Relaxed structures from a DFT study of an O vacancy near the interface of Al2O3 on Si(001)

They can include metastable forms and reference structures, such as a clean host or a free molecule. Learned potentials proposed many of the starting structures, and made any amorphous part.

A reaction's end (Al54H6O92Si104), relaxed in r2SCAN:
256
Lattice="10.8885 0 0 0 10.8885 0 0.0498 0.3116 31.9149" pbc="T T T"
O 4.038 7.094 0.083
Si 8.362 2.574 0.539
Si 0.239 5.299 0.503
Si 5.105 5.921 0.519
Si 6 10.432 0.48
Si 7.733 8.767 0.62
Si 10.69 0.428 0.674
Si 2.565 3.2 0.667
Si 3.041 8.258 0.679
Si 6.859 1.339 1.83
Si 1.382 6.969 1.781
Si 6.805 6.976 1.82
Si 1.431 1.557 1.928
Si 9.569 4.164 1.851
Si 9.486 9.693 1.874
Si 4.1 4.347 1.968
Si 4.303 9.682 1.976
Si 5.512 2.846 3.136
Si 8.209 5.594 3.139
Si 2.84 0.165 3.211
Si 0.035 8.317 3.155
Si 8.203 0.14 3.335
Si 0.01 2.859 3.3
Si 2.705 5.67 3.291
Si 5.538 8.274 3.35
Si 6.858 4.224 4.525
Si 9.559 6.962 4.543
Si 1.417 9.683 4.531
Si 4.154 1.545 4.581
Si 1.382 4.256 4.621
Si 9.567 1.507 4.663
Si 4.105 6.966 4.654
Si 6.876 9.647 4.688
Si 0.073 0.135 5.947
Si 2.771 2.887 5.946
Si 5.494 5.57 5.929
Si 5.49 0.167 5.97
Si 8.197 2.898 5.96
Si 0.023 5.621 5.952
Si 2.75 8.347 5.961
Si 8.246 8.291 5.992
Si 1.416 1.512 7.312
Si 6.853 1.528 7.334
Si 4.134 4.237 7.306
Si 9.565 4.255 7.32
Si 6.849 6.932 7.316
Si 1.399 6.975 7.32
Si 4.114 9.693 7.324
Si 9.607 9.677 7.321
Si 2.76 0.153 8.687
Si 8.238 0.155 8.674
Si 0.041 2.876 8.669
Si 5.481 2.892 8.676
Si 2.781 5.604 8.664
Si 8.214 5.599 8.69
Si 0.058 8.336 8.69
Si 5.488 8.318 8.667
Si 4.129 1.516 10.018
Si 1.413 4.242 10.019
Si 6.856 4.238 10.04
Si 4.139 6.955 10.048
Si 9.57 6.993 10.03
Si 6.867 9.678 10.027
Si 9.577 1.519 10.065
Si 1.399 9.69 10.067
Si 0.037 0.154 11.449
Si 5.525 0.19 11.361
Si 2.759 2.85 11.371
Si 8.18 2.868 11.416
Si 0.051 5.632 11.351
Si 5.545 5.62 11.411
Si 2.769 8.319 11.4
Si 8.213 8.327 11.421
Si 4.192 4.174 12.665
Si 9.541 4.304 12.679
Si 4.178 9.708 12.677
Si 1.413 1.522 12.796
Si 6.841 1.498 12.829
Si 1.39 6.963 12.757
Si 6.899 6.971 12.836
Si 9.525 9.7 12.821
Si 2.841 5.527 13.942
Si 10.85 2.955 14.018
Si 10.883 8.314 14.142
Si 5.524 8.427 14.091
Si 2.856 11.009 14.088
Si 5.472 2.877 14.175
Si 8.273 5.575 14.205
Si 8.164 0.158 14.261
Si 4.153 6.948 15.229
Si 1.444 4.239 15.285
Si 1.429 9.689 15.399
Si 9.532 1.665 15.495
Si 4.104 1.514 15.582
Si 6.866 4.192 15.563
Si 9.594 6.968 15.624
Si 6.763 9.697 15.698
Si 0.493 0.66 16.445
Si 2.17 2.401 16.57
Si 5.706 5.91 16.635
Si 2.639 8.071 16.578
Si 0.459 5.787 16.706
Si 7.985 8.11 16.984
Si 5.609 0.449 17.097
Si 8.016 2.694 17.061
O 1.555 6.952 17.157
O 6.849 6.934 17.282
O 7.02 1.343 17.527
O 3.623 8.686 17.703
H 4.92 5.37 17.762
H 0.093 0.447 17.862
O 0.116 4.845 17.964
O 2.224 2.618 18.224
O 8.57 8.759 18.336
O 8.383 3.236 18.521
O 5.209 0.386 18.741
Al 1.691 1.194 19.23
O 1.664 10.37 19.196
Al 0.808 3.914 19.252
Al 7.082 0.826 19.424
Al 3.777 8.312 19.358
O 5.414 7.599 19.645
O 8.852 0.531 19.668
O 0.335 2.245 19.712
H 10.407 7.106 19.712
O 5.163 4.775 19.83
O 2.221 4.918 19.805
O 7.839 5.477 19.875
O 2.16 7.779 19.892
Al 8.735 9.499 19.929
Al 6.198 6.089 20.083
Al 7.718 3.672 20.172
O 6.598 2.266 20.304
Al 1.147 6.349 20.329
O 6.979 10.082 20.296
Al 4.388 0.3 20.395
Al 1.193 9.242 20.399
O 2.902 1.234 20.536
Al 9.882 1.577 20.637
O 10.768 4.973 20.556
O 4.254 9.472 20.617
Al 3.718 4.498 20.654
Al 9.209 6.33 20.661
O 10.346 9.478 20.735
Al 5.959 8.76 20.939
O 8.239 7.976 21.048
O 9.114 3.076 21.235
O 4.087 3.123 21.727
H 0.88 7.047 21.748
O 6.123 6.558 21.821
O 5.25 0.73 21.887
O 10.635 0.857 22.035
Al 2.674 2.071 22.071
Al 5.825 2.497 22.074
O 1.434 3.361 22.133
O 6.929 4 22.066
O 3.328 5.592 22.097
Al 10.495 4.309 22.238
O 1.505 9.493 22.176
O 9.054 5.597 22.313
Al 10.626 9.976 22.524
O 6.18 9.125 22.688
Al 4.677 6.462 22.801
Al 8.274 8.332 22.822
O 7.385 1.619 22.912
Al 6.684 10.897 22.855
Al 8.316 3.073 23.021
Al 2.15 4.68 23.073
Al 7.241 5.528 23.098
O 10.05 8.295 23.209
O 8.366 10.129 23.168
O 0.623 5.419 23.336
O 3.997 7.965 23.276
O 2.078 1.12 23.407
Al 2.458 8.782 23.428
O 10.058 3.024 23.536
Al 0.279 1.614 23.688
O 7.647 7.126 23.948
O 5.326 2.694 23.978
O 5.474 5.524 24.02
Al 10.914 6.96 23.986
O 7.95 4.307 24.342
Al 5.007 9.191 24.252
O 10.661 10.801 24.267
O 2.977 3.985 24.423
O 5.807 10.811 24.491
O 1.492 7.845 24.58
O 3.261 9.866 24.615
Al 4.739 4.147 24.72
Al 9.035 10.444 24.809
Al 2.227 0.458 25.127
Al 5.122 1.392 25.1
O 10.193 6.228 25.429
O 1.009 1.952 25.477
Al 8.852 5.068 25.613
Al 7.369 7.65 25.629
O 5.69 8.279 25.637
O 3.495 1.575 25.747
O 8.502 9.026 25.694
Al 2.281 3.136 25.909
O 8.526 0.592 26.163
Al 1.973 8.385 26.245
O 7.67 6.078 26.448
O 1.477 10.173 26.408
O 4.461 4.318 26.493
O 1.831 4.924 26.496
O 5.889 2.011 26.577
O 9.87 4.22 26.812
O 3.458 7.417 26.762
Al 0.264 5.726 26.93
Al 3.364 5.679 27.074
Al 7.362 1.363 27.189
O 0.795 7.494 27.222
Al 5.177 8.097 27.415
Al 8.21 9.734 27.36
Al 4.709 2.84 27.675
O 7.23 8.276 27.694
Al 0.407 10.867 27.68
O 2.701 2.901 27.771
O 9.939 9.712 27.913
Al 9.678 2.972 27.994
O 7.966 2.645 28.177
Al 7.594 6.575 28.172
O 7.05 10.876 28.221
O 10.594 1.498 28.336
O 5.633 6.528 28.264
O 4.667 9.422 28.36
O 9.425 6.865 28.516
Al 10.615 8.127 28.491
O 0.518 5.199 28.688
O 4.407 1.336 28.767
O 3.298 5.268 28.863
O 1.773 10.919 28.901
Al 2.679 1.52 28.956
O 5.586 3.758 28.951
Al 1.897 4.176 28.971
Al 5.442 10.742 29.113
O 7.946 5.212 29.294
Al 4.99 5.383 29.417
Al 7.269 3.624 29.526
Al 9.799 5.394 29.616
O 9.903 3.503 29.684
O 1.628 2.648 29.932
O 0.518 8.568 29.905
Al 10.82 2.042 30.181
Al 1.38 9.927 30.355
O 5.698 10.917 30.827
O 0.377 0.404 31.024
O 5.527 5.54 31.029
O 7.528 3.146 31.145
H 8.204 8.707 31.148
O 10.283 6.017 31.154
O 2.632 9.608 31.449
H 3.448 2.902 31.506
O 9.775 1.969 31.872
O 1.513 4.573 31.901

A reaction's end (Al54H6O92Si104), relaxed in HSE06:
256
Lattice="10.8885 0 0 0 10.8885 0 0.0498 0.3116 31.9149" pbc="T T T"
O 1.425 4.233 0.084
O 4.015 7.089 0.131
Si 0.22 5.292 0.548
Si 5.093 5.923 0.541
Si 5.995 10.427 0.509
Si 8.365 2.582 0.558
Si 10.688 0.456 0.689
Si 2.541 3.185 0.728
Si 3.022 8.248 0.731
Si 7.724 8.766 0.668
Si 6.859 1.338 1.848
Si 1.368 6.957 1.827
Si 9.547 4.168 1.893
Si 6.787 6.976 1.856
Si 9.486 9.706 1.895
Si 1.413 1.552 1.989
Si 4.098 4.341 1.992
Si 4.296 9.678 2.006
Si 2.832 0.155 3.247
Si 5.509 2.839 3.159
Si 8.188 5.594 3.176
Si 0.023 8.319 3.184
Si 10.879 2.862 3.341
Si 2.701 5.659 3.322
Si 8.198 0.142 3.357
Si 5.528 8.273 3.382
Si 4.149 1.54 4.606
Si 6.846 4.217 4.554
Si 9.547 6.962 4.57
Si 1.41 9.674 4.562
Si 9.553 1.504 4.696
Si 1.374 4.25 4.653
Si 4.096 6.961 4.682
Si 6.872 9.646 4.711
Si 0.065 0.129 5.97
Si 5.483 0.162 5.994
Si 2.764 2.878 5.971
Si 8.184 2.894 5.989
Si 0.013 5.618 5.977
Si 5.483 5.563 5.954
Si 2.741 8.339 5.989
Si 8.236 8.287 6.018
Si 1.408 1.502 7.335
Si 4.126 4.229 7.328
Si 9.554 4.248 7.344
Si 6.84 6.923 7.338
Si 1.393 6.967 7.344
Si 4.108 9.686 7.346
Si 9.602 9.67 7.343
Si 6.844 1.521 7.359
Si 2.752 0.143 8.709
Si 8.234 0.148 8.69
Si 0.031 2.866 8.686
Si 5.472 2.885 8.697
Si 2.774 5.594 8.682
Si 8.203 5.591 8.714
Si 0.052 8.327 8.709
Si 5.48 8.307 8.686
Si 4.12 1.51 10.034
Si 1.403 4.231 10.03
Si 9.567 6.98 10.045
Si 6.868 9.665 10.034
Si 9.571 1.508 10.085
Si 6.843 4.228 10.065
Si 4.132 6.943 10.067
Si 1.392 9.677 10.088
Si 5.525 0.177 11.356
Si 2.745 2.845 11.382
Si 8.174 2.858 11.434
Si 0.043 5.615 11.364
Si 5.532 5.611 11.437
Si 2.756 8.297 11.416
Si 8.217 8.318 11.429
Si 0.03 0.139 11.469
Si 4.159 4.173 12.689
Si 9.538 4.292 12.699
Si 4.183 9.69 12.661
Si 1.407 1.514 12.804
Si 6.833 1.48 12.831
Si 1.373 6.94 12.778
Si 6.912 6.959 12.841
Si 9.522 9.681 12.843
Si 10.833 2.929 14.038
Si 2.809 5.517 13.991
Si 5.537 8.42 14.072
Si 2.866 10.996 14.059
Si 5.457 2.861 14.159
Si 8.279 5.57 14.226
Si 10.874 8.285 14.169
Si 8.153 0.139 14.268
Si 4.177 6.95 15.215
Si 1.416 4.19 15.335
Si 1.458 9.67 15.363
Si 9.51 1.641 15.513
Si 6.847 4.176 15.533
Si 4.112 1.482 15.557
Si 9.586 6.953 15.686
Si 6.754 9.678 15.696
Si 0.5 0.623 16.398
Si 2.171 2.323 16.547
Si 5.677 5.869 16.627
Si 2.703 8.094 16.57
Si 0.504 5.796 16.741
Si 7.971 2.7 17.045
Si 7.92 8.088 17.02
Si 5.604 0.428 17.09
O 1.636 6.939 17.059
O 6.812 6.89 17.276
O 6.986 1.355 17.513
H 4.876 5.316 17.735
H 0.185 0.366 17.83
O 3.579 8.649 17.792
H 0.29 9.009 17.877
H 10.589 8.56 17.968
O 2.205 2.461 18.209
O 0.369 5.077 18.207
O 8.407 8.756 18.398
O 8.313 3.301 18.479
O 5.202 0.358 18.724
Al 1.687 1.006 19.266
Al 1.035 3.704 19.251
O 1.651 10.19 19.283
Al 7.035 0.865 19.423
Al 3.694 8.244 19.453
O 8.795 0.555 19.642
O 5.382 7.586 19.647
O 0.347 2.1 19.658
O 2.415 4.762 19.667
O 5.325 4.721 19.825
Al 0.908 6.135 19.813
O 7.878 5.564 19.879
O 2.074 7.569 19.98
Al 8.638 9.577 19.953
Al 7.657 3.745 20.148
Al 6.231 6.125 20.072
O 6.572 2.289 20.304
Al 4.43 0.215 20.405
Al 1.026 9.021 20.39
O 6.895 10.156 20.352
O 2.943 1.156 20.508
Al 9.851 1.597 20.61
Al 3.836 4.471 20.606
O 0.184 4.654 20.587
Al 9.191 6.566 20.65
O 4.244 9.405 20.683
O 10.237 9.519 20.754
Al 5.995 8.704 20.98
O 8.095 8.088 21.079
O 9.052 3.086 21.173
O 4.13 3.095 21.687
O 6.114 6.609 21.813
O 5.21 0.739 21.919
O 10.643 0.887 21.998
O 3.386 5.543 22.046
Al 2.833 1.939 22.091
Al 5.842 2.507 22.063
O 6.925 4.037 22.061
Al 10.424 4.423 22.187
O 9.057 5.658 22.248
O 1.418 9.299 22.152
O 1.521 3.125 22.392
Al 10.62 10.017 22.526
O 6.201 9.131 22.739
Al 4.666 6.468 22.788
O 7.356 1.65 22.907
Al 8.225 8.408 22.871
Al 6.662 10.918 22.877
Al 8.316 3.098 22.971
Al 2.173 4.648 22.997
O 0.707 5.591 23.078
Al 7.245 5.561 23.092
O 10.019 8.303 23.183
O 8.363 10.192 23.207
O 2.187 0.901 23.344
O 3.989 7.973 23.279
O 10.063 3.121 23.444
Al 2.447 8.787 23.442
Al 0.428 1.769 23.51
O 5.305 2.727 23.982
O 5.5 5.562 24.008
Al 10.913 6.989 23.961
O 7.667 7.141 23.963
O 10.713 10.85 24.229
O 7.968 4.333 24.315
Al 4.998 9.181 24.286
O 2.995 4.136 24.449
O 5.752 10.825 24.493
O 1.473 7.849 24.58
Al 4.76 4.197 24.716
O 3.222 9.767 24.744
Al 9.104 10.491 24.819
Al 2.179 0.458 25.102
Al 5.106 1.42 25.097
O 1.064 2.044 25.306
O 10.265 6.155 25.37
Al 8.878 5.061 25.595
Al 7.404 7.677 25.647
O 3.476 1.577 25.703
O 5.717 8.288 25.652
O 8.546 9.053 25.683
Al 2.338 3.149 25.861
O 8.536 0.597 26.185
Al 2.011 8.442 26.21
O 7.733 6.098 26.445
O 1.447 10.227 26.436
O 4.504 4.34 26.493
O 5.889 2.013 26.579
O 1.857 4.895 26.598
O 9.878 4.227 26.819
O 3.478 7.435 26.764
Al 0.282 5.747 26.932
Al 3.41 5.701 27.07
Al 7.364 1.37 27.199
O 0.81 7.523 27.188
Al 8.232 9.761 27.347
Al 5.202 8.111 27.424
O 2.762 2.881 27.732
Al 4.741 2.864 27.689
O 7.266 8.288 27.669
Al 0.418 10.867 27.744
O 9.943 9.729 27.934
Al 9.682 2.987 28.006
O 7.974 2.65 28.188
Al 7.629 6.59 28.168
O 7.065 10.884 28.23
O 10.623 1.526 28.338
O 5.67 6.545 28.268
O 4.704 9.424 28.387
O 9.449 6.888 28.531
Al 10.642 8.144 28.475
O 0.519 5.233 28.692
O 4.443 1.353 28.792
Al 1.917 4.2 28.825
O 3.334 5.277 28.844
O 1.803 10.952 28.939
Al 2.715 1.548 28.957
O 5.618 3.78 28.964
Al 5.466 10.75 29.135
O 7.974 5.23 29.296
Al 5.016 5.402 29.421
Al 7.301 3.643 29.541
Al 9.824 5.416 29.629
O 9.911 3.518 29.691
O 1.656 2.713 29.875
O 0.548 8.617 29.875
Al 10.869 2.088 30.18
Al 1.399 9.957 30.384
O 5.71 10.907 30.854
O 0.406 0.455 31.045
O 5.518 5.57 31.042
O 7.54 3.174 31.165
O 10.294 6.013 31.182
H 8.197 8.698 31.203
O 2.599 9.604 31.518
H 3.386 2.859 31.559
O 9.785 1.997 31.895

A reaction's end (Al54H6O92Si104), relaxed in HSE06:
256
Lattice="10.8885 0 0 0 10.8885 0 0.0498 0.3116 31.9149" pbc="T T T"
O 1.443 4.246 0.046
O 4.023 7.09 0.11
Si 8.364 2.575 0.546
Si 0.226 5.292 0.526
Si 5.096 5.922 0.528
Si 5.995 10.427 0.497
Si 10.687 0.444 0.683
Si 2.55 3.192 0.707
Si 3.026 8.25 0.702
Si 7.727 8.77 0.654
Si 6.859 1.338 1.837
Si 1.372 6.962 1.803
Si 6.792 6.977 1.839
Si 9.555 4.165 1.873
Si 9.485 9.704 1.89
Si 1.419 1.556 1.964
Si 4.101 4.345 1.981
Si 4.294 9.679 1.988
Si 5.513 2.845 3.146
Si 2.837 0.163 3.229
Si 8.198 5.597 3.156
Si 0.031 8.321 3.169
Si 8.201 0.147 3.346
Si 10.887 2.864 3.322
Si 2.704 5.668 3.304
Si 5.531 8.277 3.364
Si 6.854 4.224 4.538
Si 1.415 9.681 4.545
Si 4.154 1.547 4.59
Si 1.38 4.257 4.634
Si 9.554 6.965 4.552
Si 9.56 1.51 4.68
Si 4.101 6.967 4.667
Si 6.874 9.65 4.695
Si 5.492 5.572 5.938
Si 0.072 0.138 5.955
Si 5.49 0.17 5.977
Si 2.771 2.889 5.953
Si 8.193 2.903 5.974
Si 0.022 5.626 5.959
Si 2.748 8.348 5.973
Si 8.244 8.295 5.999
Si 1.417 1.514 7.317
Si 6.851 1.53 7.342
Si 4.134 4.239 7.312
Si 9.566 4.259 7.325
Si 6.849 6.935 7.321
Si 1.398 6.977 7.328
Si 4.116 9.696 7.329
Si 9.607 9.679 7.326
Si 2.763 0.157 8.689
Si 8.24 0.158 8.676
Si 0.043 2.88 8.67
Si 5.481 2.896 8.681
Si 2.783 5.607 8.666
Si 8.217 5.604 8.692
Si 0.06 8.34 8.694
Si 5.491 8.322 8.668
Si 4.131 1.519 10.019
Si 1.417 4.244 10.019
Si 6.858 4.242 10.039
Si 4.142 6.959 10.047
Si 9.573 6.996 10.03
Si 6.872 9.681 10.025
Si 9.581 1.523 10.063
Si 1.403 9.694 10.068
Si 0.058 5.637 11.346
Si 0.043 0.16 11.446
Si 5.532 0.194 11.355
Si 2.761 2.853 11.37
Si 8.184 2.873 11.41
Si 5.549 5.627 11.407
Si 2.775 8.324 11.396
Si 8.218 8.331 11.418
Si 4.197 4.18 12.658
Si 9.547 4.308 12.668
Si 1.397 6.967 12.75
Si 4.187 9.711 12.669
Si 1.418 1.526 12.794
Si 6.847 1.504 12.82
Si 6.905 6.975 12.831
Si 9.532 9.705 12.814
Si 2.848 5.533 13.935
Si 10.854 2.961 14.008
Si 10.892 8.318 14.13
Si 5.532 8.432 14.084
Si 2.869 11.015 14.077
Si 8.171 0.164 14.247
Si 5.48 2.886 14.162
Si 8.284 5.58 14.191
Si 4.167 6.948 15.223
Si 1.447 4.244 15.272
Si 1.446 9.689 15.379
Si 9.539 1.668 15.48
Si 6.88 4.199 15.545
Si 4.116 1.522 15.565
Si 9.604 6.972 15.61
Si 6.778 9.704 15.684
Si 0.512 0.665 16.412
Si 2.176 2.404 16.546
Si 5.727 5.915 16.626
Si 2.649 8.07 16.565
Si 0.467 5.791 16.696
Si 8.025 2.7 17.044
Si 8 8.118 16.97
Si 5.629 0.461 17.076
O 1.557 6.96 17.128
O 6.861 6.95 17.261
O 7.036 1.349 17.506
O 3.619 8.671 17.704
H 0.121 0.455 17.832
H 4.96 5.369 17.762
O 0.138 4.863 17.964
O 2.214 2.614 18.199
O 8.586 8.76 18.322
O 8.382 3.24 18.506
O 5.228 0.4 18.716
Al 1.69 1.198 19.217
Al 0.814 3.919 19.248
O 1.641 10.379 19.204
Al 7.097 0.834 19.407
Al 3.767 8.31 19.359
O 8.86 0.529 19.658
O 0.341 2.25 19.707
H 10.407 7.111 19.742
O 5.397 7.59 19.681
O 5.156 4.78 19.83
O 2.226 4.912 19.819
O 7.835 5.472 19.879
O 2.15 7.781 19.895
Al 8.736 9.494 19.918
Al 6.196 6.083 20.108
Al 7.727 3.668 20.16
O 6.605 2.267 20.292
Al 1.154 6.34 20.348
O 6.985 10.086 20.27
Al 4.406 0.322 20.365
Al 1.183 9.242 20.397
O 2.917 1.249 20.509
Al 9.889 1.575 20.627
O 10.776 4.968 20.557
O 4.253 9.498 20.583
Al 3.723 4.494 20.665
Al 9.202 6.329 20.666
O 10.338 9.471 20.737
Al 5.947 8.793 20.92
O 8.232 7.973 21.042
O 9.117 3.071 21.223
O 4.094 3.115 21.73
O 6.135 6.524 21.842
H 0.909 7.037 21.774
O 5.26 0.731 21.867
O 10.637 0.848 22.023
Al 2.682 2.06 22.058
Al 5.836 2.492 22.069
O 1.444 3.347 22.138
O 6.937 3.989 22.067
O 3.337 5.581 22.109
Al 10.497 4.305 22.234
O 1.498 9.48 22.174
O 9.06 5.592 22.312
Al 10.624 9.97 22.52
O 6.167 9.127 22.669
Al 4.686 6.452 22.811
Al 8.273 8.324 22.814
Al 6.678 10.894 22.85
O 7.385 1.613 22.907
Al 8.319 3.068 23.009
Al 2.155 4.666 23.073
Al 7.244 5.519 23.1
O 10.048 8.29 23.207
O 8.354 10.118 23.169
O 0.628 5.405 23.332
O 3.996 7.958 23.269
O 2.082 1.103 23.388
Al 2.453 8.767 23.423
O 10.06 3.014 23.518
Al 0.287 1.609 23.667
O 7.648 7.123 23.945
O 5.333 2.689 23.98
O 5.477 5.518 24.035
Al 10.916 6.95 23.974
Al 4.999 9.185 24.245
O 7.965 4.303 24.336
O 10.652 10.803 24.256
O 2.98 3.992 24.433
O 5.792 10.805 24.475
O 1.492 7.832 24.577
O 3.25 9.848 24.613
Al 4.743 4.138 24.721
Al 9.032 10.432 24.804
Al 2.223 0.449 25.113
Al 5.125 1.387 25.097
O 10.211 6.213 25.423
O 1.022 1.946 25.455
Al 8.863 5.066 25.607
Al 7.371 7.649 25.626
O 5.691 8.281 25.632
O 3.497 1.561 25.725
O 8.509 9.014 25.688
Al 2.302 3.112 25.901
O 8.506 0.564 26.165
Al 1.976 8.38 26.238
O 7.685 6.079 26.441
O 1.481 10.17 26.412
O 4.473 4.307 26.493
O 1.843 4.895 26.537
O 5.887 1.992 26.582
O 9.872 4.215 26.81
O 3.462 7.41 26.758
Al 0.269 5.719 26.931
Al 3.385 5.672 27.072
Al 7.361 1.349 27.199
O 0.8 7.488 27.218
Al 8.214 9.733 27.347
Al 5.189 8.095 27.414
Al 4.723 2.835 27.685
O 7.235 8.271 27.679
Al 0.417 10.859 27.691
O 2.729 2.877 27.756
O 9.943 9.711 27.899
Al 9.681 2.97 27.995
O 7.972 2.634 28.176
Al 7.605 6.572 28.164
O 7.058 10.866 28.233
O 10.605 1.5 28.332
O 5.643 6.523 28.258
O 4.687 9.413 28.369
O 9.429 6.868 28.524
Al 10.617 8.129 28.481
O 0.516 5.198 28.686
O 4.42 1.331 28.783
Al 1.905 4.173 28.902
O 3.313 5.255 28.852
O 1.78 10.926 28.913
Al 2.693 1.52 28.961
O 5.603 3.756 28.957
Al 5.453 10.731 29.128
O 7.957 5.21 29.285
Al 5.003 5.38 29.416
Al 7.288 3.622 29.529
Al 9.808 5.395 29.619
O 9.904 3.499 29.681
O 1.639 2.669 29.905
O 0.51 8.595 29.888
Al 10.84 2.053 30.176
Al 1.377 9.936 30.366
O 5.703 10.902 30.842
O 0.39 0.427 31.037
O 5.516 5.557 31.031
O 7.537 3.157 31.152
O 10.29 6.001 31.163
H 8.203 8.707 31.188
H 3.408 2.877 31.54
O 2.605 9.594 31.475
O 9.781 1.982 31.882
